{"formula": "Cd2C3", "sg": "No. 12", "xc": "r2SCAN", "mean nearest-neighbour (NN) distance of cadmium for a coordination number of 6 [Å]": 2.522}